Simulation summary

Compound, Space group, Theory, Elastic Debye temperature [K]
Sn4Au2Ni, C2/m, DFT-PBEsol, 212.3
UCsO3Br, P2_1/m, MACE-MPA-0 (machine-learned potential), 162.4
ScYSe2, Cm, DFT-r2SCAN, 358.3
NiHf2Si2, C2/m, DFT-PBEsol, 397.9
AlGa2InIrCa, Pmma, DFT-PBEsol, 302.1
AlCo2Ru, Fm-3m, DFT-PBEsol, 463.5
TiNb2Mo3, Cmm2, DFT-PBEsol, 380.1
TaWSiC3, Cm, DFT-r2SCAN, 466.2
NiCo2Al12, C2/m, PET-OMat-S (machine-learned potential), 507.9
VTiN, P3m1, DFT-r2SCAN, 708.2
Sr2Ag, Pnma, DFT-PBEsol, 149.0
Cu3NiPt2, C2/m, DFT-PBEsol, 344.1
InTlSrBaI6, R3, SevenNet-l3i5 (machine-learned potential), 65.10
TiSi, C2/c, DFT-PBEsol, 645.0
ZrSc3, P4/mmm, DFT-PBEsol, 321.3
HfTiNbSn, P4mm, DFT-PBEsol, 295.4